Simulation summary

Within PBEsol ΔSCF on r²SCAN+rVV10 geometries, a C atom (bonded to 3 H and C; 2.0 Å above the adsorbate-free surface's top heavy atom; one of 2 alike) of intact adsorbed AlEt3 on clean β-Si<sub>3</sub>N<sub>4</sub>(0001) surface (coverage 0.67 per nm²) (remark: its lab check passed, but had no case like this; the surface is metastable, as it has a lower form; at best metastable, as a reacted form is lower) is found to have a core-level C 1s binding energy (from the vacuum level of the adsorbate-free surface, calibrated to one measured line) of 290.83 eV. A C atom (in a molecule with no bond to the surface; bonded to 3 H and C; one of 12 alike) of intact adsorbed Hf(OtBu)4 on hydroxylated α-Al2O3(0001), with 15.3 bridging OH per nm² (coverage 0.73 per nm²) was studied in PBEsol ΔSCF on r²SCAN+rVV10 geometries (remark: its lab check passed, but had no case like this), where its core-level C 1s binding energy (from the vacuum level of the adsorbate-free surface, calibrated to one measured line) equals 289.21 eV. A C atom (in C2H6N; bonded to 3 H and N; one of 2 alike) of the adsorbed product of the step Sn(NMe2)4 → Sn(NMe2)3* + NMe2* on clean (100) surface of germanium with p(2×2) ordering of buckled dimers (coverage 0.78 per nm²) was studied in HSE06 ΔSCF on r²SCAN+rVV10 geometries (remark: its lab check passed, but had no case like this; the product may have lower forms), where its core-level C 1s binding energy (from the vacuum level of the adsorbate-free surface, calibrated to one measured line) equals 290.07 eV. A C atom (in CH2; bonded to 2 H, and to C and Si of the surface) of reacted CH2 (turned into C2H5 (with CH3 from the slab, on Si)) on (101) face of alpha-cristobalite SiO<sub>2</sub> with 2.4 O-bound trimethylsilyl groups and 2.4 OH groups per square nanometre (coverage 0.61 per nm²) was studied in PBEsol ΔSCF on r²SCAN+rVV10 geometries (remark: its lab check passed, but had no case like this; one of several forms of this termination; other products may be lower), where its core-level C 1s binding energy (from the vacuum level of the adsorbate-free surface, calibrated to one measured line) equals 288.86 eV. A C atom (bonded to 3 H and C; 2.9 Å above the adsorbate-free surface's top heavy atom; one of 2 alike) of intact adsorbed SiH2(NEt2)2 on Ru(0001)-(2×2) with 0.25 ML of O in hcp sites (coverage 0.57 per nm²) was studied in r²SCAN ΔSCF on r²SCAN+rVV10 geometries (remark: its lab check passed, but had no case like this; partly dissociated, with a bond stretched by over 18%; at best metastable, as a reacted form is lower; a bond of the surface opens), where its core-level C 1s binding energy (from the Fermi level, calibrated to one measured line) equals 285.05 eV. A C atom (in C3H9NOZr; bonded to 2 H, N and C) of the adsorbed product of the step (O)2Zr(NEtMe)2* + H2O → (O)2Zr(NEtMe)(OH)* + HNEtMe (earlier: Zr(NEtMe)4 binds at O-H and loses NEtMe as HNEtMe, then the grafted group loses NEtMe as HNEtMe to another O-H) on hydroxylated monoclinic ZrO<sub>2</sub>(-111) surface (4.5 bridging OH/nm²) (coverage 0.75 per nm²) was studied in r²SCAN ΔSCF on r²SCAN+rVV10 geometries (remark: its lab check passed, but had no case like this; the product may have lower forms), where its core-level C 1s binding energy (from the vacuum level of the adsorbate-free surface, calibrated to one measured line) equals 290.30 eV. Within RPBE ΔSCF on r²SCAN+rVV10 geometries, a C atom (bonded to 2 H, N and C; one of 4 alike) of intact adsorbed Zr(NEtMe)4 on bare Mo(110) slab (coverage 0.65 per nm²) (remark: its lab check passed, but had no case like this) is found to have a core-level C 1s binding energy (from the Fermi level, calibrated to one measured line) of 285.56 eV. A C atom (in C2H5S; bonded to 2 H, C and S) of reacted EtSH (split into C2H5S (on Y) and H (on O)) on hydroxylated bixbyite Y<sub>2</sub>O<sub>3</sub>(111) surface with 3.1 bridging OH groups per nm² (coverage 0.52 per nm²) was studied in r²SCAN ΔSCF on r²SCAN+rVV10 geometries (remark: its lab check passed, but had no case like this; other products may be lower), where its core-level C 1s binding energy (from the vacuum level of the adsorbate-free surface, calibrated to one measured line) equals 289.30 eV.